Calculated properties

Q: What does hybrid DFT (HSE06) give for Ge2Si (P2/m, #10)?
A: The calculated minimum direct band gap is 1.102 eV.

Q: What does HISS+SOC give for PbSe2 (100) (I4/mcm, #140) (film 6.4 angstroms in thickness)?
A: The calculated minimum direct band gap is 0.647 eV.